DFT results

monoclinic zirconium oxide (P2$_1$/c), (Va$_{O}$–Va$_{O}$) defect complex, charge +1, spin 1/2, on the O site with 4 Zr at a mean 2.21 Å and the O site with 3 Zr at a mean 2.09 Å, about C1 symmetry, nucleus: Zr with 7 O at 2.05 to 2.28 Å, 6.3 Å from the atom with the most spin by PBEsol on HSE06 geometries (remark: hardly checked against measurements for such a metal; much of the isotropic part may be the PAW potential's error; the isotropic part is numerically unsure by about 3 MHz; the orbital term is left out, and may be large; the isotropic part lacks core polarization) => isotropic ⁹¹Zr hyperfine coupling a -7.47 MHz